Simulation summary

3C-SiC [F-43m], Re on Si's site, charge +1, 2 unpaired electrons / DFT-r2SCAN / Re-C bond length (4 nearest C atoms): 1.99 Å / harmonic rhenium–carbon stretch constant for the 4 closest carbon atoms: 14.8 eV/Å²